At the ωB97M-V/SMD//B3LYP-D4 level, the aqueous cleavage of the Ti-N bond of Ti(OOH)(OH)2-NHTi(OH)3 (a cluster model of titanium nitride in peroxide) by HO2⁻ (keeping its O-O bond) (3 further explicit waters, etchant at 1 mol/L, an alternative to the lowest path found, a path on which the metal first binds the new group) (remark: this method missed its lab check; the metal has fewer neighbors than in many solids, so may react far more easily than its film; the metal may hold too few waters; ωB97M-V's barriers on metals are below measured ones; forms with a further bridge, which can be much lower, were left out) shows an overall free-energy barrier ΔG‡ (25 °C, largest climb from the reactants or any earlier minimum) of 36.7 kJ/mol.

According to r²SCAN, wurtzite GaN with Ca on 16.7% of the cation sites and Zr on 16.7% of the cation sites ((0001) film at +2% biaxial strain, one quasi-random Ga32Ca8Zr8N48 cell) (remark: not checked against measurements) has an ε11^S (static, ⊥ c) of 12.28 and a static relative permittivity εr along c at constant strain of 15.64.

According to r²SCAN, TaAl3 (tantalum trialuminide) (I4/mmm) (D022 structure, in tension along [111], other stresses relaxed) (remark: past the first instability in r2SCAN) has an interatomic distance of the most elongated Ta-Al neighbor pair at 30% strain in tension of 3.549 Å.

At the r2SCAN+rVV10 level, the reaction Ge-S + H2S → Ge-SH + H-S of one molecule with one Ge-S bond in non-crystalline GeS2 (at one 2.22 Å bond picked as typical, with the attacked Ge bonded to 4 S, and the leaving S to 2 Ge at an angle of 106° to the bond, before the molecule comes) (remark: a learned potential made the glass) shows a net Bader charge of the germanium atom under attack of 1.41 e and a Bader charge of the leaving sulfur of -0.70 e.

According to HSE06 on r2SCAN geometries, an In atom (neighbours O at 2.13, 2.15, 2.15, 2.19 and 2.21 Å; nearest metal In at 3.29 Å; 5.07 Å from the defect) at an O vacancy holding one H (charge 0; as H on metal; the missing O was bonded to 1 In, 1 Ga and 1 Zn; nearest metals Ga at 2.0 Å, In at 2.1 Å, Zn at 2.5 Å, Zn at 3.3 Å and Zn at 3.7 Å) in non-crystalline In–Ga–Zn oxide with [In]:[Ga]:[Zn] = 5:1:6 (remark: not checked against measurements; a learned potential made the glass; it may ionize in a larger cell; this method's Ga and In couplings were 30 to 70% too small in two measured radicals; the isotropic part lacks core polarization; this form is never the stable one in HSE06) has a Fermi contact term for ¹¹⁵In of 64.0 MHz, a smallest-magnitude principal value of the ¹¹⁵In hyperfine tensor of 62.4 MHz, an A_mid(¹¹⁵In) (hyperfine principal value of intermediate magnitude) of 62.4 MHz and a principal value of A(¹¹⁵In) with the largest magnitude of 67.1 MHz.

According to rev-vdW-DF2, ZrBr/ZrSi2(021) (c < a < b setting, Si-terminated) has a shortest adsorbate-to-substrate Zr–Si bond distance of 2.64 Å, a shortest bond from adsorbate Zr to surface Zr of 3.11 Å and a length of the Zr–Br bond in the adsorbed state of 2.51 Å.

According to ωB97X-D3(BJ), the transition state of the gas-phase oxidative addition Rh(EtCp) + CH3CH2I → Rh(C2H5)(EtCp)I (triplet path) has an interatomic distance R(C-I) of the cleaving bond of 2.27 Å, a breaking-bond C-I MBO of 0.82, a Rh-C distance (forming bond) of 2.41 Å, a Mayer bond order between the bond-forming Rh and C atoms of 0.26, a Rh-I distance (forming bond) of 2.62 Å and a Mayer bond order between the bond-forming Rh and I atoms of 0.53.

According to r2SCAN ΔSCF on r2SCAN+rVV10 geometries, a C atom (in CH3; bonded to 3 H, and to In of the surface) of the adsorbed product of the step InMe3 → InMe2* + Me* on clean InAs(110) (coverage 0.64 per nm²) (remark: not checked against measurements; the product may have lower forms) has a C 1s core-level shift (CLS) referenced to C with 3 H and one In as bonded neighbors in the free TMIn molecule of -1.58 eV, an initial state contribution to the C 1s XPS shift relative to C bonded to 3 H and In in InMe3 vapour of 0.33 eV and a final-state contribution to the C 1s core-level shift vs. C bonded to 3 H and In in gas-phase InMe3 of -1.91 eV.